DFT results

crystal & system & functional & remark & result \\
\hline
Cu(100), with half a layer of Cl in fourfold hollows (c(2×2)) & reaction SiMe3(NMe2) → C5H14NSi* + H* (by C-H scission, on the surface's metal atoms; SiMe3(NMe2) = (dimethylamino)trimethylsilane), simulation cell cross-section 1.01 nm² & r2SCAN+rVV10 & - & q$_{B}$(reacting C, TS) from Bader charge analysis 0.60 e; q$_{B}$(reacting H, TS) from Bader charge analysis -0.24 e \\
clean ruthenium (0001) surface & reaction IMe → C5H7N2* + H* (by C-H scission; IMe = 1,3-dimethylimidazol-2-ylidene), simulation cell cross-section 1.01 nm² & r2SCAN+rVV10 & - & q$_{B}$(reacting C, TS) from Bader charge analysis 0.20 e; q$_{B}$(reacting H, TS) from Bader charge analysis -0.01 e \\
bare Pt(111) & reaction AcOH → C2H3O2* + H* (by C-H scission; AcOH = acetic acid), 1.07 nm² cell & r2SCAN+rVV10 & its electronic state is in doubt & q$_{B}$(reacting C, TS) from Bader charge analysis -0.12 e; q$_{B}$(reacting H, TS) from Bader charge analysis 0.11 e \\
clean tungsten (110) surface & reaction Ru(tmm)(CO)3 → C7H5O3Ru* + H* (by C-H scission; Ru(tmm)(CO)3 = tricarbonyl(trimethylenemethane)ruthenium) at a full inhibitor layer of (dimethylamino)trimethylsilane (bound by SiMe3(NMe2) → SiC5H14N* + ½ H2; 2.0 per nm²), less one molecule per cell,, simulation cell cross-section 1.48 nm² & r2SCAN+rVV10 & - & q$_{B}$(reacting C, TS) from Bader charge analysis -0.62 e; q$_{B}$(reacting H, TS) from Bader charge analysis -0.16 e \\
bare Mo(110) & reaction InCp → C5H4In* + H* (by C-H scission; InCp = (cyclopentadienyl)indium), 1.12 nm² cell & r2SCAN+rVV10 & - & q$_{B}$(reacting C, TS) from Bader charge analysis -0.49 e; q$_{B}$(reacting H, TS) from Bader charge analysis -0.13 e \\
hydroxylated monoclinic-phase ZrO$_{2}$ ($\bar{1}$11), bridging OH site density 4.5 per nm² & reaction O-Zr(C5H5)(NMe2)2* → O-Zr(C5H5)(NMeCH2)* + HNMe2 (hydrogen transfer between ligands; following O-H* + ZrCp(NMe2)3 → O-Zr(C5H5)(NMe2)2* + HNMe2; the grafted Zr is bonded to two O of the surface), periodic surface cell, 1.33 nm² & r2SCAN+rVV10 & - & net charge of the reacting C atom from Bader analysis of the transition state -0.05 e; net charge of the reacting H atom from Bader analysis of the transition state 0.31 e; net charge of the reacting N atom from Bader analysis of the transition state -1.16 e \\
α-cristobalite SiO2(101) with 4.9 single silanols per nm² & reaction O-Sn(NMe2)3* + OH → O-Sn(NMe2)2(NMeCH2)* + H2O (hydrogen abstraction by a radical; following O-H* + Sn(NMe2)4 → O-Sn(NMe2)3* + HNMe2; the grafted Sn is bonded to one O of the surface), 1.63 nm² cell & r2SCAN+rVV10 & - & net charge of the reacting C atom from Bader analysis of the transition state 0.28 e; net charge of the reacting H atom from Bader analysis of the transition state 0.40 e; net charge of the reacting O atom from Bader analysis of the transition state -1.16 e \\
non-crystalline RuO$_{2}$ skin on Ru(0001) carrying 3.8 OH groups per nm² (native oxide of ruthenium, modelled) & reaction SiMe3(NMe2) → C5H14NSi* + H* (by C-H scission; SiMe3(NMe2) = (dimethylamino)trimethylsilane), simulation cell cross-section 1.57 nm² & r2SCAN+rVV10 & one patch of a glass that a learned potential made & q$_{B}$(reacting C, TS) from Bader charge analysis 0.32 e; q$_{B}$(reacting H, TS) from Bader charge analysis 0.37 e \\